{"compound": "amorphous Si2N2O with 1.7 NH2, 3.4 OH and 3.4 NH per nm²", "system": "reaction O-H* + MoO2Cl2 → O-MoO2Cl* + HCl at a full inhibitor layer of (dimethylamino)trimethylsilane (bound by SiMe3(NMe2) + H* → SiC3H9* + C2H7N; 2.5 per nm²), 1.18 nm² cell", "method": "r2SCAN+rVV10", "remark": "one patch of a glass that a learned potential made; the slab has a lower form", "reacting Mo-O distance at the transition state [Å]": 2.04, "reacting O-H distance at the transition state [Å]": 1.35, "reacting Mo-Cl distance at the transition state [Å]": 2.89, "reacting H-Cl distance at the transition state [Å]": 1.43}